| compound | symmetry | case | theory | remark | result |
|---|---|---|---|---|---|
| Nb-Fe-Ga compound Nb₄FeGa | P4/mcc, #124 | - | r²SCAN + spin-orbit coupling | - | m_orb(Fe) for M ∥ a 0.039 Bohr magnetons |
| Y-Mg compound Y₈Mg | Fmmm, #69 | - | DFT (r2SCAN) | - | number of electrons per f.u. not assigned to any atom 0.78 |
| SrCuNb₂O₆F | I4̄m2, #119 | mobile holes (h⁺) | HSE06 + spin-orbit coupling | The holes are so heavy that they may hop rather than move in bands, which the calculation assumes | 900 K Seebeck coefficient when doped to 1e+18 carriers per cubic centimeter 2 uV/K |
| Hf-Ni-Au compound HfNiAu | I4mm, #107 | 197Au Mössbauer spectrum | DFT (r2SCAN) | - | Mössbauer quadrupole splitting of gold -2.00 mm/s; Vzz(Au) -18.9 ×10²¹ V/m²; (Vxx − Vyy)/Vzz at the Au site 0.00 |
| TaP(001) [I4₁md]/Ba₃As₁₄(010) [P2₁/c] junction | - | - | r²SCAN+rVV10 | - | interface dipole potential step ΔV -0.61 eV |
| NiRhIr2 | Pmm2 | - | DFT (r2SCAN) | - | Curie–Weiss θ 65 K |
| Cs2HgOH | P21/m | - | r²SCAN+rVV10 | - | Vzz(Hg) -19.1 ×10²¹ V/m²; (Vxx − Vyy)/Vzz at the Hg site 0.34; Hg NQCC (absolute value) 179 MHz; max. NQR freq. (Hg) 91.3 MHz |
| La-Ir-Cu compound La₂IrCu | P4/mmm, #123 | - | DFT (r2SCAN) | - | Vzz(Ir) -2.20 ×10²¹ V/m²; (Vxx − Vyy)/Vzz at the Ir site 0.00 |
| Imma Zn2SnO4(101) [spinel (111)] on P-3m1 Hf2N2S(0001) | - | - | r²SCAN+rVV10 | - | separation work 1.45 J m-2; interface dipole potential step ΔV -0.58 eV |
| amorphous HfO2 | - | interstitial Ag, mean over sites, Fermi level at the valence band's top, against fcc Ag | DFT (r2SCAN) | the same calculation in HSE06 failed its lab check; a learned potential made the glass | defect formation energy E_f in the +3 charge state -1.74 eV |
| RuI₂Cl₂ | Cmmm, #65 | - | DFT (r2SCAN) | - | spin-wave exchange stiffness D 169 meV Å²; micromagnetic exchange stiffness 0.37 pJ/m |
| Rb₈I₃Cl₄ | C2/m, #12 | - | r²SCAN+rVV10 | - | E_form -1.84 eV per atom |
| Sr₆P₃N | R3̄, #148 | - | r²SCAN + spin-orbit coupling | The undoped crystal's own electrons and holes change the coefficient by 10 μV/K or more up to 10¹⁸ per cm³ at 900 K, and the second set's often at heavier doping and lower temperature too. Those values hang on the gap, and on giving electrons and holes the same relaxation time. r2SCAN usually makes a gap too narrow; The holes are so heavy that they may hop rather than move in bands, which the calculation assumes | conductivity-to-relaxation-time ratio (undoped, a direction, 600 K) 0.00012 ×10¹⁸ per Ω m s; intrinsic σ/τ along c at 600 K 0.00013 ×10¹⁸ per Ω m s |
| Zn₄(P₂S₆)₃ | C2/m, #12 | - | r²SCAN+rVV10 and r²SCAN | - | electron polaron effective mass 3.3 mₑ |
| Y2TiMnSi2 | P-4m2 | - | r²SCAN + spin-orbit coupling | - | orbital moment of Y for c-axis magnetisation -0.005 Bohr magnetons; orbital moment of Ti for c-axis magnetisation -0.020 Bohr magnetons; orbital moment of Mn for c-axis magnetisation 0.013 Bohr magnetons; m_orb(Y) for M ∥ a -0.010 Bohr magnetons; m_orb(Ti) for M ∥ a -0.020 Bohr magnetons; m_orb(Mn) for M ∥ a 0.007 Bohr magnetons |
| Mo-Co-Pt compound MoCo₂Pt | I4̄m2, #119 | - | r²SCAN + spin-orbit coupling | - | orbital moment of Pt for c-axis magnetisation 0.004 Bohr magnetons; m_orb(Pt) for M ∥ a 0.016 Bohr magnetons |